Pb2Y2O7 in No. 227 was studied in the study of doping limits (r²SCAN, against HSE06's band edges), where its n-type doping limit below the CBM equals 0.28 eV and its p-type pinning level E_pin − E_VBM equals 0.92 eV.

Within the study of doping limits (r²SCAN, against HSE06's band edges), BaSiTeO6 in P312 is found to have an n-type doping limit below the CBM of 0.86 eV and a p-type pinning level E_pin − E_VBM of 2.32 eV.